Simulation summary

According to optB86b-vdW on r²SCAN geometries, vacancy-assisted magnesium migration in CoSi2 [Fm-3m, cubic] (substitutional on the Si site, paired with V_Si) (remark: not checked against measurements; an upper bound; activation energies built on it missed their lab check) has a migration barrier (in all three dimensions) of 1.65 eV and a top of the highest hop in which the guest moves (above the lowest guest-vacancy pair) of 0.41 eV.
At the LC-ωPBE-D3(BJ)/SMD//B3LYP-D4 with no outer waters level, the aqueous conversion of [Cu(C2H7NO)(H2O)2]⁺ (T-shaped, singlet, ligand bound by 1 amine N, protonated at alcohol O) to [Cu(C2H7NO)(H2O)]⁺ (T-shaped, singlet, ligand bound by 1 alcohol OH and 1 amine N, protonated at coordinated alcohol O) (balanced by liquid water; ligand, in any protonation state: ethanolamine) (remark: not checked against measurements) shows a standard Gibbs energy change at 25 °C of -13.7 kJ/mol.
According to BEEF-vdW on rescaled rev-vdW-DF2 geometries, a stepped Ir(211) slab with one I-for-Ir substitution in its topmost atomic plane (I displaced from the lattice site after relaxation) (remark: the same calculation in rev-vdW-DF2 missed its lab check on pure metals; metastable, as the impurity lies lower away from the site) has a substitution energy (I taken from gaseous HI minus ½ H2, Ir returned to solid Ir) of -1.60 eV and a segregation energy (from the like site 4.6 Å deep, negative if this site is favored) of -6.14 eV.
According to RPBE//rev-vdW-DF2, CH3OH adsorbed on CO-precovered Rh(111) with 6.0 CO per nm² (periodic surface cell of 1.01 square nanometres) (remark: the same calculation in rev-vdW-DF2 missed its lab check on clean surfaces) has an adsorption energy (negative if bound) of -0.24 eV and a change in adsorption energy from the clean surface (positive if weaker) of -0.21 eV.